DFT results

According to harmonic transition-state theory on optB88-vdW//rev-vdW-DF2, the reaction (Cp)* → cyclo[CCHCHCHCH]* + H* on Si-terminated NiSi2(111) (remark: the same calculation in rev-vdW-DF2 missed its lab check on barriers) has a 200 °C forward rate constant, log10(k/s⁻¹) of -1.8, a 300 °C forward rate constant, log10(k/s⁻¹) of 0.6, a 400 °C forward rate constant, log10(k/s⁻¹) of 2.3 and a log10 k_b (s⁻¹ per site, unit coverages) at 300 °C of 2.0. According to r2SCAN ΔSCF on r2SCAN+rVV10 geometries, a surface O atom (bonded to 3 Al; level with the surface's top heavy atom; one of 10 alike) of pristine α-Al2O3(1-102) has a binding energy E_b of the oxygen 1s level with respect to the vacuum level on a scale anchored to one measured peak of 535.25 eV, an O 1s core-level shift with respect to the substrate line of -0.76 eV, an O 1s initial-state shift vs. the substrate line of -1.00 eV and a ΔBE_final(O 1s) vs. substrate peak of 0.24 eV. According to one-shot HSE06 on r2SCAN+rVV10 orbitals and geometries, a free-standing (100) film of 6 cation layers cut from antipolar orthorhombic (Pbca) HfO2 (indexed on a 10.0 × 5.2 × 5.0 Å cell, at +3% biaxial strain, bare) (remark: not checked against measurements; it may have no barrier to the lower form; only metastable) has a surface energy σ (mean of both faces, relative to the equally strained crystal) of 1.8 J/m2 and an E_rel (ref. bulk m-phase, P21/c, at zero strain) of 646.5 meV per cation. According to r2SCAN+rVV10 on rev-vdW-DF2 geometries, an ordered monolayer of the amine C8H19N (R-NH2 → RNH2*, R = octyl) on bare Cu(111) substrate (remark: this kind of calculation missed its lab check; at one density or more, not every molecule is bonded to the surface) has an optimal packing density among 3.64, 4.55 and 5.21 (lowest energy per molecule) of 3.64 molecules/nm².